Simulation summary

formula & system & functional & remark & result \\
\hline
non-crystalline Ga-Zn oxide of metal composition Ga:Zn = 1:2 & Zn atom (bonded to 4 O at 1.92 to 2.21 Å), no defects, quench #3 & r²SCAN & such values missed their lab check; a learned potential made the glass & nuclear quadrupole coupling constant C_Q of ⁶⁷Zn 27.8 MHz; EFG asymmetry parameter η 0.13 \\
transition state in the aqueous cleavage of the Zr-N bond of ZrF3-NH2 (a cluster model of the oxidised surface of a nitride of Zr) by acid hydrolysis with H3O⁺ & 3 further explicit waters, etchant at 1 mol/L, hydrolysis; at this point: Zr-N breaks and H transfer & ωB97M-V/SMD//B3LYP-D4 & - & Wiberg bond index of the Zr–N bond to the leaving group 0.13; IAO partial charge of the central Zr 1.88 e; IAO-derived partial atomic charge on the N being displaced -0.85 e \\
Ga2O3 (amorphous) & O atom (bonded to 3 Ga at 1.83 to 1.99 Å), no defects, quench #7 & HSE06 on r2SCAN geometries & such values missed their lab check; a learned potential made the glass & ¹⁷O quadrupole coupling C_Q (eQV_zz/h) 6.21 MHz \\
splitting of surface-bound Co(CH2CHCH2)(CO)3 into surface-bound Co(CH2CHCH)(CO)3 and H on the Co/Si-terminated (100) face of CoSi already carrying 5.1 CH3 adsorbates per square nanometer & slab cell with a surface area of 1.56 nm² & harmonic transition-state theory on optB88-vdW//rev-vdW-DF2 & the same calculation in rev-vdW-DF2 missed its lab check on clean surfaces' barriers; may be too fast, as any rise to the separated fragments isn't counted & 200 °C forward rate constant, log10(k/s⁻¹) 7.6; 300 °C forward rate constant, log10(k/s⁻¹) 8.6; 400 °C forward rate constant, log10(k/s⁻¹) 9.2; log10 of the reactive uptake coefficient at 300 °C, excluding site blocking by the layer 0.0 \\
SiH3SiH2* on Mo(110) at an acac precoverage of 2.3 nm⁻² & 1.75 nm² cell, acac: acetylacetonate & rev-vdW-DF2 & this method missed its lab check on clean surfaces; an adsorbed state may be short-lived; the layer has a lower arrangement that the search missed & formation energy referenced to gas-phase SiH4 and H2 -2.05 eV \\
layered hexagonal AlN alloyed with Ca and Hf (8.33% and 8.33% of the cation sublattice, respectively), flat layers imposed & εxx = εyy = +1% referred to the wurtzite phase's (0001) plane, one SQS realization, Al40Ca4Hf4N48 & r2SCAN+rVV10 & - & mean Al charge state from Bader partitioning, positive for electron loss 2.52 e; mean Ca charge state from Bader partitioning, positive for electron loss 1.36 e; mean Hf charge state from Bader partitioning, positive for electron loss 2.34 e; mean N charge state from Bader partitioning, positive for electron loss -2.40 e \\
gas-phase NbH3Cl2···AlH3 adduct formed prior to ligand exchange to NbH4Cl and AlH2Cl & singlet state & ωB97X-D3(BJ) & - & r(Al–Cl) for the bond made in the reaction 4.38 Å; Mayer bond order (MBO) of the Al–Cl bond created during the reaction 0.00 \\
dissociation of adsorbed Al(C2H5)2F into adsorbed Al(C2H5)F and C2H5 on the Al-terminated NiAl(100) surface & - & r2SCAN+rVV10//rev-vdW-DF2 & the same calculation in rev-vdW-DF2 missed its lab check; no saddle, as the path falls straight to the products & barrier along the proposed path, relative to the adsorbed reactant 0.03 eV; maximum energy along the proposed reaction path, relative to the gas-phase reactant -2.40 eV \\
amorphous In-Ga oxide (In:Ga = 2:1) & Ga atom (bonded to 5 O at 1.84 to 2.09 Å), defect-free, quenched sample 5 & HSE06 on r2SCAN geometries & such values missed their lab check; a learned potential made the glass & nuclear quadrupole coupling constant C_Q of ⁷¹Ga -24.5 MHz \\
α-cristobalite SiO2(101) slab bearing 4.9 single silanols (≡Si-OH) per square nanometer of surface & band of the Hf-C stretch of CH3 bonded to Hf (mixed with the Hf-O stretch of O bonded to C and Hf; one mode per cell) at the reacting site after the step O-H* + Hf(MeCp)2Me(OMe) → O-Hf(MeCp)Me(OMe)* + MeCpH, 1.6 nm² per periodic cell & PBEsol & the product may have lower forms & mean bond distance of the stretching bonds 2.207 Å \\
metal–ferroelectric–metal stack (P4mm PbZr0.5Ti0.5O3 (001) film, RhAl (001) electrodes with Rh termination, short-circuited) & 16 cation planes thick, ending in (Zr,Ti)O2 below and PbO above, ordered alloy, CsCl-type RhAl strained to fit the film, abrupt single-domain model, polarized toward the top interface, at the interface that the polarization points toward & r2SCAN+rVV10 & not checked against measurements; the electrode is strained by up to 5.2% & film–electrode spacing, measured from the outermost cations to the first electrode plane 2.59 Å; rumpling of the electrode's first atomic plane 0.06 Å; Bader charge summed over the near half of the electrode, per interface area -1.67 e/nm²; average Bader charge per O atom in the film's outermost O layer -1.21 e; largest outward offset of the film's O from its terminal cation layer -0.35 Å \\
O-site Cl dopant in amorphous InGaZnO (In/Ga/Zn = 3/2/1) & in place of an O atom that was bonded to Ga at 1.88 and 1.89 Å and In at 2.25 and 2.29 Å, Fermi level at the bottom of the conduction band, with 1/2 Cl2 and 1/2 O2 as references & HISS & a learned potential made the glass; not checked against measurements; one site in one model; includes a lasting rearrangement of the glass & ΔEf (charge +1) 2.59 eV \\